Simulation summary

formula & symmetry & functional & static εr \\
\hline
MgMnGeO4 & Pnma, No. 62 & r2SCAN+U and HSE06 & 8.6 \\